First-principles data

decomposition of AlCl3* to AlCl2* + Cl* on the Al/Co termination of CoAl(110) in the presence of preadsorbed aluminum (14.3 atoms/nm²), 0.91 nm² cell; rev-vdW-DF2; length of the breaking Al-Cl bond in the transition state: 2.92 Å; ν‡ (magnitude of the imaginary frequency, fixed slab): 123 cm^-1; Q$_{ads}$^TS (Bader, net): -1.52 e; ZPE(TS) − ZPE(reactant state): -0.01 eV